DFT results

NaTa$_{4}$Ni$_{20}$Cu$_{4}$Te$_{4}$ (#123) / r2SCAN / shear modulus: 27 GPa / elastic modulus (E): 71 GPa
MnCo (Pm-3m) / r2SCAN / shear modulus: 119 GPa / elastic modulus (E): 299 GPa